DFT results

Calculations on the (110) facet of Cl<sub>6</sub>Cs<sub>2</sub>FeNa double perovskite (space group Fm-3m, No. 225) (7.3 Å film) with HSE06 hybrid DFT yield a surface energy of 0.19 J/m². With r2SCAN meta-GGA, we obtain for the (001) facet of NbTa<sub>10</sub> (space group C2/m, No. 12) (7.1 Å film) a surface energy of 2.89 J/m². With r2SCAN meta-GGA, we obtain for the (010) facet of GePdZr (space group P2<sub>1</sub>/m, No. 11) (5.9 Å film) a surface energy of 2.07 J/m². Calculations on the (100) surface of SrAs (space group Immm) (9.1 Å film) with r2SCAN meta-GGA yield a surface energy of 0.69 J/m². Calculations on the (110) facet of CsFI (space group I4/mmm, No. 139) (9.3 Å film) with r2SCAN meta-GGA yield a surface energy of 0.08 J/m². With DFT (PBEsol), we obtain for the (100) facet of Li<sub>2</sub>O<sub>3</sub>Zr (space group Cmmm, No. 65) (8.4 Å film) a surface energy of 0.87 J/m². With HSE06 hybrid DFT, we obtain for the (100) facet of ordered SrSe<sub>0.8</sub>Te<sub>0.2</sub> (space group I4/m, No. 87) (9.9 Å film) a surface energy of 0.49 J/m². With r2SCAN meta-GGA, we obtain for the (11-20) surface of anti-CdCl2-type Cs2O (space group R-3m) (6.2 Å film) a surface energy of 0.25 J/m². With DFT (PBEsol), we obtain for the (110) facet of Pd<sub>3</sub>RhSc<sub>4</sub> (space group P4/mmm, No. 123) (4.5 Å film) a surface energy of 1.36 J/m². With DFT (PBEsol), we obtain for the (010) facet of BaBi<sub>3</sub>Pt (space group Pmn2<sub>1</sub>, No. 31) (13.1 Å film) a surface energy of 0.35 J/m². Calculations on the (11-20) surface of CaLaNi4Ge2 (space group P-6m2) (4.1 Å film) with DFT (PBEsol) yield a surface energy of 1.43 J/m². Calculations on the (010) surface of In3Al2NP4 (space group Cm) (3.9 Å film) with DFT (PBEsol) yield a surface energy of 0.65 J/m². Calculations on the (010) surface of CuMnBiSe3 (space group P21/m) (7.9 Å film) with DFT-LDA (remark: not the ground state; doubtful: it includes the strain energy of another functional's geometry) yield a surface energy of 0.49 J/m². Calculations on the (001) facet of Hf<sub>2</sub>Sb (space group I4/mmm, No. 139) (9.4 Å film) with HSEsol (remark: doubtful: it includes the strain energy of another functional's geometry) yield a surface energy of 2.69 J/m². Calculations on the (100) facet of Ga<sub>3</sub>Ti<sub>2</sub> (space group P4/m, No. 83) (9.3 Å film) with PET-MAD-S 1.6 (machine-learned potential) yield a surface energy of 1.69 J/m². With HISS, we obtain for the (100) facet of CaIn<sub>2</sub>Ni<sub>2</sub> (space group I4/mmm, No. 139) (8.6 Å film) (remark: doubtful: it includes the strain energy of another functional's geometry) a surface energy of 0.96 J/m². With DFT (PBEsol), we obtain for the (100) surface of GdNi4As2 (space group P42/mnm) (7.2 Å film) a surface energy of 1.81 J/m². With DFT-LDA, we obtain for the (110) facet of Ag<sub>3</sub>Cu<sub>2</sub> (space group P4mm, No. 99) (4.0 Å film) (remark: doubtful: it includes the strain energy of another functional's geometry) a surface energy of 1.43 J/m². With DFT (PBEsol), we obtain for the (010) surface of Hf2NbWC4 (space group C2/m) (7.9 Å film) a surface energy of 3.39 J/m². With DFT (PBEsol), we obtain for the (100) facet of B<sub>2</sub>Mn<sub>2</sub>Zr (space group I4/mmm, No. 139) (11.8 Å film) a surface energy of 3.20 J/m². With r2SCAN meta-GGA, we obtain for the (100) surface of SrBe2N2 (space group I4/mcm) (11.2 Å film) a surface energy of 2.25 J/m². With r2SCAN meta-GGA, we obtain for the (110) facet of AgHf<sub>3</sub>Mn<sub>2</sub> (space group P4/mmm, No. 123) (8.8 Å film) (remark: doubtful: it includes the strain energy of another functional's geometry) a surface energy of 1.87 J/m². Calculations on the (010) surface of SnGeBi2Se5 (space group Cm) (5.8 Å film) with SCAN+rVV10 (remark: doubtful: it includes the strain energy of another functional's geometry) yield a surface energy of 0.21 J/m². With PET-OMat-S (machine-learned potential), we obtain for the (101) facet of Cu<sub>8</sub>Si (space group I4/mmm, No. 139) (13.1 Å film) a surface energy of 1.57 J/m². With MACE-MPA-0 (machine-learned potential), we obtain for the (010) facet of TaW<sub>3</sub> (space group Immm, No. 71) (6.7 Å film) a surface energy of 3.16 J/m². With HISS, we obtain for the (110) facet of Al<sub>4</sub>Cu<sub>3</sub>Mn (space group P4/mmm, No. 123) (6.2 Å film) (remark: doubtful: it includes the strain energy of another functional's geometry) a surface energy of 1.01 J/m². Calculations on the (010) surface of Sc3InGaN5 (space group Imm2) (9.0 Å film) with r2SCAN meta-GGA yield a surface energy of 1.10 J/m². Calculations on the (101) facet of Ag<sub>4</sub>Lu (space group I4/m, No. 87) (10.5 Å film) with HSE06 hybrid DFT (remark: doubtful: it includes the strain energy of another functional's geometry) yield a surface energy of 1.27 J/m². With r2SCAN+rVV10, we obtain for the (010) surface of CoPTe (space group P21/c) (8.7 Å film) a surface energy of 1.31 J/m². Calculations on the (10-10) facet of In<sub>3</sub>RhSn<sub>2</sub>Sr<sub>3</sub> (space group P-62m, No. 189) (20.0 Å film) with r2SCAN meta-GGA yield a surface energy of 0.69 J/m². Calculations on the (110) facet of AgTa<sub>8</sub> (space group I4/mmm, No. 139) (13.6 Å film) with r2SCAN meta-GGA yield a surface energy of 2.93 J/m². Calculations on the (11-20) facet of Ca<sub>4</sub>MgTe<sub>5</sub> (space group R-3m, No. 166) (6.6 Å film) with PET-MAD-S 1.6 (machine-learned potential) yield a surface energy of 0.72 J/m².